crystal  space group  functional  atomic volume [Å³ per atom]
ScInGa2N4  Pm  MACE-MPA-0 (machine-learned potential)  13.4
Sn2GeSiO8  Pmmm  MACE-MPA-0 (machine-learned potential)  10.8